{"compound": "SiCl3N(C(CH3)(NCH3))(CH3) adsorbed on Ni-terminated δ-Ni2Si(100) (axes b < a < c)", "method": "r²SCAN+rVV10//rev-vdW-DF2", "remark": "the same calculation in rev-vdW-DF2 missed its lab check on binding energies; a lower, chelated state may have been missed; some starts fell apart, so it may be short-lived", "harmonic Gibbs free energy of adsorption at 10 Pa and 200 °C [eV]": -0.19, "harmonic Gibbs free energy of adsorption at 10 Pa and 300 °C [eV]": 0.12, "harmonic Gibbs free energy of adsorption at 10 Pa and 400 °C [eV]": 0.43}
{"compound": "MoO2F adsorbed on Mo(111)", "method": "RPBE//rev-vdW-DF2", "remark": "the same calculation in rev-vdW-DF2 missed its lab check on binding energies", "harmonic Gibbs free energy of adsorption at 10 Pa and 200 °C [eV]": -3.63, "harmonic Gibbs free energy of adsorption at 10 Pa and 300 °C [eV]": -3.32, "harmonic Gibbs free energy of adsorption at 10 Pa and 400 °C [eV]": -3.01}
{"compound": "Al(Me-amd)(CH3)2 adsorbed on Ru(10-11)", "system": "Me-amd: N,N'-dimethylacetamidinate", "method": "r²SCAN+rVV10//rev-vdW-DF2", "remark": "the same calculation in rev-vdW-DF2 missed its lab check on binding energies; some starts fell apart, so it may be short-lived", "harmonic Gibbs free energy of adsorption at 10 Pa and 200 °C [eV]": -1.87, "harmonic Gibbs free energy of adsorption at 10 Pa and 300 °C [eV]": -1.49, "harmonic Gibbs free energy of adsorption at 10 Pa and 400 °C [eV]": -1.12}
{"compound": "CH3OH adsorbed on Si-terminated Mo3Si(110)", "method": "r²SCAN+rVV10//rev-vdW-DF2", "remark": "the same calculation in rev-vdW-DF2 missed its lab check on binding energies", "harmonic Gibbs free energy of adsorption at 10 Pa and 200 °C [eV]": 0.38, "harmonic Gibbs free energy of adsorption at 10 Pa and 300 °C [eV]": 0.62, "harmonic Gibbs free energy of adsorption at 10 Pa and 400 °C [eV]": 0.86}
{"compound": "Al(CH3)2Cl adsorbed on Al/Sc-terminated Al3Sc(111)", "method": "optB88-vdW//rev-vdW-DF2", "remark": "the same calculation in rev-vdW-DF2 missed its lab check on binding energies; some starts fell apart, so it may be short-lived", "harmonic Gibbs free energy of adsorption at 10 Pa and 200 °C [eV]": -0.15, "harmonic Gibbs free energy of adsorption at 10 Pa and 300 °C [eV]": 0.11, "harmonic Gibbs free energy of adsorption at 10 Pa and 400 °C [eV]": 0.37}
{"compound": "cyclo[CH2CH2CH2CHCH] adsorbed on Mo/Si-terminated tetragonal MoSi2(110)", "method": "rev-vdW-DF2", "remark": "this method missed its lab check on binding energies", "harmonic Gibbs free energy of adsorption at 10 Pa and 200 °C [eV]": 0.17, "harmonic Gibbs free energy of adsorption at 10 Pa and 300 °C [eV]": 0.46, "harmonic Gibbs free energy of adsorption at 10 Pa and 400 °C [eV]": 0.74}
{"compound": "CH3CHCHC(CH3)O/θ-CuAl2(001) (Al-terminated)", "method": "RPBE//rev-vdW-DF2", "remark": "the same calculation in rev-vdW-DF2 missed its lab check on binding energies", "harmonic Gibbs free energy of adsorption at 10 Pa and 200 °C [eV]": 0.28, "harmonic Gibbs free energy of adsorption at 10 Pa and 300 °C [eV]": 0.58, "harmonic Gibbs free energy of adsorption at 10 Pa and 400 °C [eV]": 0.87}
{"compound": "PtF3 adsorbed on Si-terminated PtSi(011) (axes b < a < c)", "method": "optB88-vdW//rev-vdW-DF2", "remark": "the same calculation in rev-vdW-DF2 missed its lab check on binding energies; some starts fell apart, so it may be short-lived", "harmonic Gibbs free energy of adsorption at 10 Pa and 200 °C [eV]": -3.92, "harmonic Gibbs free energy of adsorption at 10 Pa and 300 °C [eV]": -3.64, "harmonic Gibbs free energy of adsorption at 10 Pa and 400 °C [eV]": -3.37}
{"compound": "cyclo[CH(CH2CH3)CH2CH2CH2CH2]/CoSi2(111) adsorption system (Si-terminated surface)", "method": "r²SCAN+rVV10//rev-vdW-DF2", "remark": "the same calculation in rev-vdW-DF2 missed its lab check on binding energies", "harmonic Gibbs free energy of adsorption at 10 Pa and 200 °C [eV]": 0.71, "harmonic Gibbs free energy of adsorption at 10 Pa and 300 °C [eV]": 0.96, "harmonic Gibbs free energy of adsorption at 10 Pa and 400 °C [eV]": 1.21}
{"compound": "SiHI3 adsorbed on Si-terminated TaSi2(10-12)", "method": "rev-vdW-DF2", "remark": "this method missed its lab check on binding energies", "harmonic Gibbs free energy of adsorption at 10 Pa and 200 °C [eV]": 0.64, "harmonic Gibbs free energy of adsorption at 10 Pa and 300 °C [eV]": 0.90, "harmonic Gibbs free energy of adsorption at 10 Pa and 400 °C [eV]": 1.17}
{"compound": "CH3OH adsorbed on the Co (0001) facet", "method": "optB88-vdW//rev-vdW-DF2", "remark": "the same calculation in rev-vdW-DF2 missed its lab check on binding energies", "harmonic Gibbs free energy of adsorption at 10 Pa and 200 °C [eV]": 0.55, "harmonic Gibbs free energy of adsorption at 10 Pa and 300 °C [eV]": 0.78, "harmonic Gibbs free energy of adsorption at 10 Pa and 400 °C [eV]": 1.00}
{"compound": "AlH2(Me-amd) adsorbed on Al-terminated RuAl(100)", "system": "Me-amd: N,N'-dimethylacetamidinate", "method": "r²SCAN+rVV10//rev-vdW-DF2", "remark": "the same calculation in rev-vdW-DF2 missed its lab check on binding energies", "harmonic Gibbs free energy of adsorption at 10 Pa and 200 °C [eV]": -1.13, "harmonic Gibbs free energy of adsorption at 10 Pa and 300 °C [eV]": -0.81, "harmonic Gibbs free energy of adsorption at 10 Pa and 400 °C [eV]": -0.49}
{"compound": "Cl(ads) on Rh(111)", "method": "optB88-vdW//rev-vdW-DF2", "remark": "the same calculation in rev-vdW-DF2 missed its lab check on binding energies", "harmonic Gibbs free energy of adsorption at 10 Pa and 200 °C [eV]": -2.50, "harmonic Gibbs free energy of adsorption at 10 Pa and 300 °C [eV]": -2.29, "harmonic Gibbs free energy of adsorption at 10 Pa and 400 °C [eV]": -2.09}
{"compound": "cyclo[CH2CH2CH2CH2CH2] surface species on nickel (111)", "method": "r²SCAN+rVV10//rev-vdW-DF2", "remark": "the same calculation in rev-vdW-DF2 missed its lab check on binding energies", "harmonic Gibbs free energy of adsorption at 10 Pa and 200 °C [eV]": 0.48, "harmonic Gibbs free energy of adsorption at 10 Pa and 300 °C [eV]": 0.72, "harmonic Gibbs free energy of adsorption at 10 Pa and 400 °C [eV]": 0.94}
{"compound": "SiH3OCH(CH3)2 adsorbed on Si-terminated C49-TiSi2(021) (axes a < c < b)", "method": "r²SCAN+rVV10//rev-vdW-DF2", "remark": "the same calculation in rev-vdW-DF2 missed its lab check on binding energies", "harmonic Gibbs free energy of adsorption at 10 Pa and 200 °C [eV]": 0.70, "harmonic Gibbs free energy of adsorption at 10 Pa and 300 °C [eV]": 0.96, "harmonic Gibbs free energy of adsorption at 10 Pa and 400 °C [eV]": 1.21}
{"compound": "Al(CH3CH(CH2)CH3)2F on Al/Ni-terminated NiAl(110)", "method": "r²SCAN+rVV10//rev-vdW-DF2", "remark": "the same calculation in rev-vdW-DF2 missed its lab check on binding energies", "harmonic Gibbs free energy of adsorption at 10 Pa and 200 °C [eV]": -0.49, "harmonic Gibbs free energy of adsorption at 10 Pa and 300 °C [eV]": -0.19, "harmonic Gibbs free energy of adsorption at 10 Pa and 400 °C [eV]": 0.10}
{"compound": "IrI3* on Si-terminated IrSi(011) (setting with b < a < c)", "method": "rev-vdW-DF2", "remark": "this method missed its lab check on binding energies", "harmonic Gibbs free energy of adsorption at 10 Pa and 200 °C [eV]": -3.82, "harmonic Gibbs free energy of adsorption at 10 Pa and 300 °C [eV]": -3.52, "harmonic Gibbs free energy of adsorption at 10 Pa and 400 °C [eV]": -3.22}
{"compound": "cyclo[CH(SiH3)CHCHCHCH] adsorbed on Si-terminated NiSi2(111)", "method": "optB88-vdW//rev-vdW-DF2", "remark": "the same calculation in rev-vdW-DF2 missed its lab check on binding energies", "harmonic Gibbs free energy of adsorption at 10 Pa and 200 °C [eV]": 0.04, "harmonic Gibbs free energy of adsorption at 10 Pa and 300 °C [eV]": 0.33, "harmonic Gibbs free energy of adsorption at 10 Pa and 400 °C [eV]": 0.61}
{"compound": "Al(EtCp) adsorbed on Al/Co-terminated CoAl(110)", "method": "optB88-vdW//rev-vdW-DF2", "remark": "the same calculation in rev-vdW-DF2 missed its lab check on binding energies", "harmonic Gibbs free energy of adsorption at 10 Pa and 200 °C [eV]": -1.78, "harmonic Gibbs free energy of adsorption at 10 Pa and 300 °C [eV]": -1.50, "harmonic Gibbs free energy of adsorption at 10 Pa and 400 °C [eV]": -1.23}
{"compound": "adsorbed TiCl3 on N/Ti-terminated TiN(100)", "method": "optB88-vdW//rev-vdW-DF2", "remark": "the same calculation in rev-vdW-DF2 missed its lab check on binding energies", "harmonic Gibbs free energy of adsorption at 10 Pa and 200 °C [eV]": -1.99, "harmonic Gibbs free energy of adsorption at 10 Pa and 300 °C [eV]": -1.71, "harmonic Gibbs free energy of adsorption at 10 Pa and 400 °C [eV]": -1.43}
{"compound": "CH3 on Al-terminated gamma-TiAl(110)", "method": "rev-vdW-DF2", "remark": "this method missed its lab check on binding energies", "harmonic Gibbs free energy of adsorption at 10 Pa and 200 °C [eV]": -0.74, "harmonic Gibbs free energy of adsorption at 10 Pa and 300 °C [eV]": -0.52, "harmonic Gibbs free energy of adsorption at 10 Pa and 400 °C [eV]": -0.31}
{"compound": "adsorbed SiCl3CH2CHCH2 on Co/Si-terminated CoSi(100)", "method": "rev-vdW-DF2", "remark": "this method missed its lab check on binding energies; an adsorbed state has a lower form, perhaps behind a barrier", "harmonic Gibbs free energy of adsorption at 10 Pa and 200 °C [eV]": -0.13, "harmonic Gibbs free energy of adsorption at 10 Pa and 300 °C [eV]": 0.18, "harmonic Gibbs free energy of adsorption at 10 Pa and 400 °C [eV]": 0.48}
{"compound": "Al(CH3)ClI adsorbed on Al-terminated Al3Ta(110)", "method": "optB88-vdW//rev-vdW-DF2", "remark": "the same calculation in rev-vdW-DF2 missed its lab check on binding energies", "harmonic Gibbs free energy of adsorption at 10 Pa and 200 °C [eV]": -0.71, "harmonic Gibbs free energy of adsorption at 10 Pa and 300 °C [eV]": -0.43, "harmonic Gibbs free energy of adsorption at 10 Pa and 400 °C [eV]": -0.16}
{"compound": "SiBr4* on Si-terminated HfSi(210) (cell axes b < c < a)", "method": "rev-vdW-DF2", "remark": "this method missed its lab check on binding energies", "harmonic Gibbs free energy of adsorption at 10 Pa and 200 °C [eV]": 0.35, "harmonic Gibbs free energy of adsorption at 10 Pa and 300 °C [eV]": 0.60, "harmonic Gibbs free energy of adsorption at 10 Pa and 400 °C [eV]": 0.84}
{"compound": "adsorbed CH3CH(CH3)CH3 on Al/Ir-terminated IrAl(110)", "method": "optB88-vdW//rev-vdW-DF2", "remark": "the same calculation in rev-vdW-DF2 missed its lab check on binding energies", "harmonic Gibbs free energy of adsorption at 10 Pa and 200 °C [eV]": 0.55, "harmonic Gibbs free energy of adsorption at 10 Pa and 300 °C [eV]": 0.78, "harmonic Gibbs free energy of adsorption at 10 Pa and 400 °C [eV]": 1.00}
{"compound": "adsorbed RhCl(CO)2 on Al/Rh-terminated RhAl(110)", "method": "r²SCAN+rVV10//rev-vdW-DF2", "remark": "the same calculation in rev-vdW-DF2 missed its lab check on binding energies; some starts fell apart, so it may be short-lived", "harmonic Gibbs free energy of adsorption at 10 Pa and 200 °C [eV]": -2.28, "harmonic Gibbs free energy of adsorption at 10 Pa and 300 °C [eV]": -1.99, "harmonic Gibbs free energy of adsorption at 10 Pa and 400 °C [eV]": -1.71}
{"compound": "cyclo[CH2CH2CH2CHCH] adsorbed on Ni/Si-terminated NiSi(010) (axes b < a < c)", "method": "RPBE//rev-vdW-DF2", "remark": "the same calculation in rev-vdW-DF2 missed its lab check on binding energies", "harmonic Gibbs free energy of adsorption at 10 Pa and 200 °C [eV]": 0.57, "harmonic Gibbs free energy of adsorption at 10 Pa and 300 °C [eV]": 0.85, "harmonic Gibbs free energy of adsorption at 10 Pa and 400 °C [eV]": 1.13}
{"compound": "CH3C(CH3)O adsorbed on the W (110) facet", "method": "r²SCAN+rVV10//rev-vdW-DF2", "remark": "the same calculation in rev-vdW-DF2 missed its lab check on binding energies", "harmonic Gibbs free energy of adsorption at 10 Pa and 200 °C [eV]": -0.88, "harmonic Gibbs free energy of adsorption at 10 Pa and 300 °C [eV]": -0.59, "harmonic Gibbs free energy of adsorption at 10 Pa and 400 °C [eV]": -0.31}
{"compound": "Si2H6 adsorbed on CsCl-type RuSi(110) with Ru/Si termination", "method": "optB88-vdW//rev-vdW-DF2", "remark": "the same calculation in rev-vdW-DF2 missed its lab check on binding energies; an adsorbate has partly split", "harmonic Gibbs free energy of adsorption at 10 Pa and 200 °C [eV]": -1.22, "harmonic Gibbs free energy of adsorption at 10 Pa and 300 °C [eV]": -0.94, "harmonic Gibbs free energy of adsorption at 10 Pa and 400 °C [eV]": -0.67}
{"compound": "CH3CH2CH3(ads) on nitrogen-terminated ε-TaN(10-11)", "method": "optB88-vdW//rev-vdW-DF2", "remark": "the same calculation in rev-vdW-DF2 missed its lab check on binding energies", "harmonic Gibbs free energy of adsorption at 10 Pa and 200 °C [eV]": 0.41, "harmonic Gibbs free energy of adsorption at 10 Pa and 300 °C [eV]": 0.64, "harmonic Gibbs free energy of adsorption at 10 Pa and 400 °C [eV]": 0.87}
{"compound": "Ir(MeCp)(cod) adsorbed on Ir(211)", "system": "cod: 1,5-cyclooctadiene", "method": "r²SCAN+rVV10//rev-vdW-DF2", "remark": "the same calculation in rev-vdW-DF2 missed its lab check on binding energies", "harmonic Gibbs free energy of adsorption at 10 Pa and 200 °C [eV]": -3.58, "harmonic Gibbs free energy of adsorption at 10 Pa and 300 °C [eV]": -3.26, "harmonic Gibbs free energy of adsorption at 10 Pa and 400 °C [eV]": -2.93}
{"compound": "C2H4 on Si-terminated MnP-type RhSi(011), axes b < a < c", "method": "r²SCAN+rVV10//rev-vdW-DF2", "remark": "the same calculation in rev-vdW-DF2 missed its lab check on binding energies", "harmonic Gibbs free energy of adsorption at 10 Pa and 200 °C [eV]": 0.08, "harmonic Gibbs free energy of adsorption at 10 Pa and 300 °C [eV]": 0.34, "harmonic Gibbs free energy of adsorption at 10 Pa and 400 °C [eV]": 0.59}